First-principles data

BaSr2V3O9 in P-3m1, #164 was studied in DFT-PBEsol (remark: doubtful: the cell and its end members may not have kept one structure), where its energy relative to the composition-weighted average of BaVO3 and SrVO3 in their Pm-3m forms equals 5.947 meV per atom.